With ωB97M-V//ωB97X-D3(BJ), we obtain for the gas-phase dissociation SnH2Et⁺ → SnH2⁺ (as loosely held pieces) + C2H5 (remark: not checked against measurements) a dissociation energy (T = 0 K) of 2.29 eV.
Calculations on the gas-phase dissociation pyridazine⁻ → C4H3N2⁻ (SMILES [c]1ccnnc1) + H with ωB97M-V//ωB97X-D3(BJ) (remark: not checked against measurements; more diffuse functions might bind the anion more; the ion is at best metastable; a dipole-bound anion wouldn't show in this basis) yield a dissociation energy (T = 0 K) of 2.83 eV.
Calculations on SiFClBr⁺ → Br⁺ + SiFCl in the gas phase with ωB97M-V//ωB97X-D3(BJ) (remark: not checked against measurements) yield a dissociation energy (T = 0 K) of 5.60 eV.
Calculations on the gas-phase dissociation ZnCl2(C2H4)⁺ (in loosely held pieces) → ZnCl2⁺ + C2H4 with ωB97M-V//ωB97X-D3(BJ) (remark: not checked against measurements; DFT may falsely share the charge between the ion's pieces) yield a dissociation energy (T = 0 K) of 2.21 eV.